Simulation summary

SnCu$_{2}$O$_{5}$ in P2 by r2SCAN+rVV10 -> magnetic moment 0.0 Bohr magnetons per atom
Cs10MnGa9O20(OH)4 in P1 by r2SCAN+rVV10 -> G 17 GPa, Young's modulus of elasticity 46 GPa
IrPtBr$_{7}$ in C222 by r2SCAN+rVV10 -> calculated density 5.75 g/cm³, ΔE vs. competing phases 14 meV per atom, atomization energy per atom 3.01 eV atom⁻¹
Ti$_{2}$GeSi in Pmc2$_{1}$ by DFT-r2SCAN -> average volume per atom 15 Å³/atom
CuSbTeSe in P3m1 by DFT-HSE06 -> calculated energy gap 1.0 eV
ScCr2As2 in P4/nmm by r2SCAN+rVV10 (remark: the magnetic order is undecided) -> magnetic moment 0.0 Bohr magnetons per atom
Ni$_{3}$Co$_{3}$Mo in P2$_{1}$/m by DFT-r2SCAN -> calculated density 9.49 g/cm³, ΔE vs. competing phases 61 meV per atom, atomization energy per atom 4.80 eV atom⁻¹, electronic density of states at the Fermi level N(E$_{F}$) 0.71 per eV per atom
VN (vanadium(III) nitride) in P6$_{3}$/mmc, (10-10) face by DFT-r2SCAN -> work function Φ 3.6 eV; vs experiment: VN (Fm-3m): work function 3.56 eV
MnW$_{6}$Nb$_{2}$ in P-3m1, double counting: fixed, bands: r2scan, kelvin: 600 by r2SCAN+DMFT at 600 K with a fixed double counting -> percentage of magnetic-ion-derived states at the poorer edge of the DMFT gap E$_{g}$, reported as 0 if E$_{g}$ is zero or set by a wide band 0.00 %
Sc$_{2}$Mg$_{2}$Se$_{5}$ in P-1 by r2SCAN+rVV10 -> formation energy -1.7 eV atom⁻¹
Co2Zr2TaN5 in Cm by DFT-r2SCAN -> calculated density 8.26 g/cm³, atomization energy per atom 6.35 eV atom⁻¹
Be$_{4}$HgSe$_{5}$ in Pna2$_{1}$ by DFT-r2SCAN -> calculated density 5.48 g/cm³, ΔE vs. competing phases 34 meV per atom, atomization energy per atom 3.60 eV atom⁻¹
V3(BO3)2 in Pnnm, double counting: following, bands: pbesol, kelvin: 600 by PBEsol+DMFT at 600 K, paramagnetic -> PM-phase electronic gap within DMFT 3.3 eV, DMFT long-time local moment along one axis in the paramagnetic state, maximum over sites 2.95 μB, maximum DMFT instantaneous local moment √⟨m_z²⟩ 3.02 μB
CoY$_{2}$Se in Cmcm by DFT-r2SCAN -> max. atomic moment 1.57 μB, J$_{s}$ 0.00 T, magnitude of the spin polarization at the Fermi level 0.00 %, lowest energy among non-FM spin configurations, referenced to FM -54 meV per magnetic atom
In$_{2}$PtRh$_{3}$Sb$_{2}$ in P2/m by DFT-r2SCAN -> magnetic moment 0.0 Bohr magnetons per atom
HgBeO2 in P41212 by r2SCAN+rVV10 -> formation energy -1.6 eV atom⁻¹